Calculated properties

BeZn3S2Se2 (Pm) by HISS => theoretical band gap 3.47 eV
L12 Fe3Ga (Pm-3m) by HSE06 => wavenumber of the lowest-lying optical phonon at the Brillouin zone centre (negative if imaginary) 193.0 cm-1
LaYO3 (P-6m2) by PBE0 => atomic volume 20.5 Å^3/atom
CdSb2PbO6 (R3) by PBEsol => elastic Debye temperature θD 188.7 K
CsRbSc2O4 (P-6m2) by N12 (remark: doubtful: it includes the strain energy of another functional's geometry) => formation enthalpy -2.52 eV/atom
MgHfZnGa (Pmmm), biaxial ε∥ = +2.25%, (010) plane by r2SCAN => N(E) within ~0.2 eV of EF 0.314 states/eV per atom, mean Fermi velocity ⟨vF⟩ 6.549 10⁵ m/s, strain-induced change in total energy 9.482 meV/atom, mean biaxial stress (tension positive) 3.756 GPa
PbNbO3 (Pm-3m), on the lattice of BaNbO3 by PBEsol+DMFT => theoretical band gap 0.00 eV
AgCuAl4 (P4/mmm) by HSE06 => atomic volume 17.2 Å^3/atom